Calculations on orthorhombic Cu12Sn2SiGe (Fmm2) ((010) biaxial strain, ε∥ = -3%, ε⊥ = 0) with GGA-PBE yield a mean nearest-neighbor separation of 2.539 angstrom, a min. Ge–1NN distance of 2.554 angstrom and a longest Ge bond length in the first coordination shell of 2.779 angstrom. Calculations on orthorhombic Nb2TiVSi4 (Pmm2) (uniaxial ε_[100] = +2.4%, ε⊥ = 0) with GGA-PBEsol yield a mean nearest-neighbor separation of 2.577 angstrom, a min. V–1NN distance of 2.533 angstrom and a longest V bond length in the first coordination shell of 2.871 angstrom. Calculations on LaYSc2O6 (P-3m1) (-1.5% biaxial strain in the (0001) plane, other dimensions held) with r²SCAN yield a mean nearest-neighbor separation of 2.103 angstrom, a min. Y–1NN distance of 2.294 angstrom and a longest Y bond length in the first coordination shell of 2.294 angstrom. With GGA-PBEsol, we obtain for a freestanding sheet of ZnPbCl6 a mean nearest-neighbor separation of 2.463 angstrom, a thickness between the outermost atoms of 2.877 angstrom, a unit-cell edge length a of 6.342 angstrom and a mean Pb-site bond distance (CN = 6) of 2.548 angstrom. Calculations on monoclinic FePt2Ni (P2/m) (constrained to the FeCo2Ni lattice) with GGA-PBEsol yield a mean nearest-neighbor separation of 2.460 angstrom and a mean Pt-site bond distance (CN = 12) of 2.464 angstrom. With GGA-PBE, we obtain for tetragonal WReO6 (P4/mmm) ((110) biaxial strain, ε∥ = +3%, ε⊥ = 0) a mean nearest-neighbor separation of 1.936 angstrom, a min. W–1NN distance of 1.936 angstrom and a longest W bond length in the first coordination shell of 1.991 angstrom. With GGA-PBEsol, we obtain for monoclinic Co6Pd (C2/m) ((100) biaxial strain, ε∥ = -3%, ε⊥ = 0) a mean nearest-neighbor separation of 2.371 angstrom, a min. Pd–1NN distance of 2.481 angstrom and a longest Pd bond length in the first coordination shell of 2.487 angstrom. With GGA-PBEsol, we obtain for Nb2Mo2CO3 (P3m1) (on the lattice of Nb2Mo2CN3) a mean nearest-neighbor separation of 2.172 angstrom and a mean O-site bond distance (CN = 6) of 2.208 angstrom. With DFT-LDA, we obtain for AgSnF6 (P-1) (remark: doubtful) a mean nearest-neighbor separation of 1.986 angstrom. Calculations on monoclinic Cd2Bi2S4IBr (Cm) ((001) biaxial strain, ε∥ = +3.6%, ε⊥ = 0) with r²SCAN yield a mean nearest-neighbor separation of 2.654 angstrom, a min. Cd–1NN distance of 2.571 angstrom and a longest Cd bond length in the first coordination shell of 2.995 angstrom. With GGA-PBEsol, we obtain for trigonal ordered In0.5Al0.5N (P3m1) (uniaxial ε_[0001] = +3%, ε⊥ = 0) a mean nearest-neighbor separation of 1.996 angstrom, a min. Al–1NN distance of 1.899 angstrom and a longest Al bond length in the first coordination shell of 2.002 angstrom. With r²SCAN, we obtain for monoclinic Cu2PdSn (P21/m) ((001) biaxial strain, ε∥ = +1%, ε⊥ = 0) a mean nearest-neighbor separation of 2.632 angstrom, a min. Pd–1NN distance of 2.726 angstrom and a longest Pd bond length in the first coordination shell of 2.910 angstrom.